DFT results

Cr3Si-type Nb<sub>3</sub>Sb by r²SCAN, for the best-conducting or the mean polarisation (remark: above a zero of ε1 at 0.17 eV that is too damped to count) → lowest plasmon resonance energy (max-conductivity or avg. polarization) 20.69 eV
monoclinic strontium dialuminate in #15 by r2SCAN → mass of H₂O taken up from ice in the first step relative to the material's initial mass 3.5 %
TcFe6Ge in Cmmm, (021) surface by r2SCAN → surface energy σ 2.1 J/m2
Cr2SiO4 in Fddd, temperature: 300 by Boltzmann equation in the hybrid HSE06 (remark: without scattering by spins) → average κ<sub>L</sub> at 300 K (HSE06, BTE) 14.72 W/m·K, LTC in the most thermally resistive direction at 300 K from the phonon Boltzmann equation at the HSE06 level 6.39 W/m·K, ratio of maximum to minimum directional lattice thermal conductivity at 300 K from the Boltzmann transport equation with HSE06 3.59
monoclinic Gd<sub>5</sub>Te<sub>7</sub> in #12 by r2SCAN → phonon mean free path at 50% cumulative lattice thermal conductivity at 300 K (BTE, r2SCAN) 17.7 nm, τ<sub>4ph</sub>⁻¹/τ<sub>tot</sub>⁻¹ for heat-carrying modes (r2SCAN-BTE, T = 300 K) 8.1 %
orthorhombic Ca<sub>2</sub>CdAs<sub>2</sub> in #36, temperature: 300 by HSE06+D3 → largest eigenvalue of the κ<sub>l</sub> tensor at 300 K (HSE06 + BTE) 2.29 W/m·K, orientation-averaged phonon thermal conductivity at 300 K excluding phonon-isotope scattering (BTE with the HSE06 hybrid functional) 1.68 W/m·K, proportion of heat-carrying phonon scattering due to 4-phonon interactions at 300 K (Peierls-Boltzmann equation, HSE06 hybrid functional) 14.0 %, phonon mean free path at which the normalized cumulative κ<sub>L</sub> reaches 0.5 (BTE with HSE06, T = 300 K) 29.6 nm, 300 K lattice thermal conductivity (LTC) along a from the Peierls–Boltzmann equation using HSE06 2.29 W/m·K, lattice thermal conductivity κ<sub>b</sub> at 300 K from HSE06 BTE calculations 1.36 W/m·K
orthorhombic MgNiP in #62 by r2SCAN → bulk resistivity at room temperature 32 uOhm cm
hexagonal K<sub>3</sub>LaTe<sub>2</sub>O<sub>9</sub> in #194 by r2SCAN → crystallographic density D<sub>x</sub> 4.51 g/cc, energy above the lowest-energy combination of other phases -29 meV per atom, cohesive energy E<sub>c</sub> 4.38 eV/atom
tetragonal La<sub>2</sub>CdO<sub>2</sub> in #139 by r2SCAN → formation energy from the elements -2.6 eV/atom
HfSnO4 in Cmmm by r²SCAN+rVV10 → electron density-of-states effective mass 0.37 m_0, valence-band DOS effective mass 1.76 m_0, minimum CB to CB+1 separation ΔE<sub>min</sub> around the CBM 1.92 eV, effective electron mass m<sub>n</sub>* in the direction of lowest mass 0.34 m_0, electron effective mass in the heaviest direction 0.43 m_0, energy of the lowest opposite-spin conduction state above the conduction band minimum 0.00 eV
Ca2ScSbO6 in P21/c, temperature: 300, mass of: Ca, mass: 87.6 by Boltzmann equation in r²SCAN, with Ca's mass set to 87.6 → relative coherence contribution to the lattice thermal conductivity at 300 K (BTE, r2SCAN, one element's mass changed) 7.64 %, r2SCAN BTE 4ph share of heat-carrying phonon scattering at T = 300 K with mass substitution on one element 8.2 %, Λ<sub>50</sub> at 300 K (phonon BTE, r2SCAN, mass of one element changed) 69.3 nm, κ<sub>ph</sub>,a (300 K, r2SCAN BTE, modified mass for one atomic species) 5.37 W/m·K, κ<sub>l</sub>,b (300 K, BTE, r2SCAN, mass substitution on one element) 5.46 W/m·K, κ<sub>ph</sub> ∥ c (300 K, phonon BTE, DFT-r2SCAN, modified mass for one element) 5.78 W/m·K
tetragonal NaBaNb<sub>2</sub>O<sub>6</sub> in #123 by r2SCAN → width of the transparency window above the lowest plasmon 2.30 eV, hyperbolic window width ΔE 0.00 eV, chroma C* 25, L* colour parameter 20, a* (+ red, − green) -1, color coordinate b* -25